Simulation summary

According to r2SCAN+rVV10, SnBiAs in C2/m has a 400–700 nm absorption cross section per volume of a sphere in water in the small-particle limit of 10 μm²/μm³ and a 700–1350 nm absorption cross section per volume of a sphere in water in the small-particle limit of 6.0 μm²/μm³.

According to r2SCAN, Ca₃MgZn₄ in P4/mmm has a lightness in the CIE L*a*b* color space of 83, an a* value of 5, a yellowness (b*) of -2 and a chroma C* of 5.

According to r2SCAN, Ca₂Ni₂Ag in Immm has a principal EFG component Vzz at the Ca site of -2.22 ×10²¹ V/m², an EFG asymmetry parameter η at the Ca site of 0.89, a Ca quadrupolar coupling constant CQ (absolute value) of 2.19 MHz, a highest ν_NQR(Ca) of 0.429 MHz, a principal EFG component Vzz at the Ni site of 1.88 ×10²¹ V/m² and an EFG asymmetry parameter η at the Ni site of 0.03.

At the r2SCAN level, 5H-CaAlSi shows a reflectance trough wavelength of 420 nm and a reflectance at the dip minimum of 37 %.